{"formula": "LiN2Ta", "sg": "I-42d, No. 122", "xc": "HSE06", "wavenumber of the lowest-lying optical phonon at the Brillouin zone centre (negative if imaginary) [cm⁻¹]": 185.9}